[OFR2] triuranium silicide (I4/mcm): site-resolved spin magnetic moment of U = 0.00 μ_B
[B3LYP] uranium tetraboride (P4/mbm): site-resolved spin magnetic moment of U = 2.12 μ_B
[PBE+D3] rock-salt uranium monoxide: site-resolved spin magnetic moment of U = 1.48 μ_B
[revTPSS] URu2Si2 (I4/mmm): site-resolved spin magnetic moment of U = 1.83 μ_B [experiment: ordered moment 0.03 μB (CeCu2Si2 type, for U)]